First-principles data

r2SCAN+rVV10 predicts that PoCl3F (space group C2/m) has an E_above_hull of 71 meV atom⁻¹, an E_coh of 2.67 eV atom⁻¹, a density ρ of 4.12 g/cm³ and an E_form (SOC) of -1.098 eV atom⁻¹.
r2SCAN+U predicts that LiMn3(PO4)3 (space group C2/c) has an E_above_hull of 19 meV atom⁻¹ and a density ρ of 3.52 g/cm³.